DFT results

## Au₄PdMg (#12), (100) face
r2SCAN results
surface energy σ: 0.97 J m-2

## MoLa₆O₁₂ (#148), (0001) face
r2SCAN results
surface energy σ: 0.68 J m-2

## SnCu₂Tl₂Te₄ (#72), (100) face
r2SCAN results
surface energy σ: 0.18 J m-2

## Al₅Ag₃Ba (#63), (100) face
PBEsol results
surface energy σ: 0.98 J m-2

## AlInSe₃ (#169), (0001) face
r²SCAN+rVV10 results
remark: may be polar
surface energy σ: 0.50 J m-2

## Pd₂Zr₄O (#227), (111) face
r2SCAN results
surface energy σ: 1.82 J m-2

## Pb₂Pd₂K (#12), (401̄) face
r2SCAN results
surface energy σ: 0.46 J m-2

## Cd₅Li₂O₅ (#12), (102) face
r2SCAN results
surface energy σ: 0.67 J m-2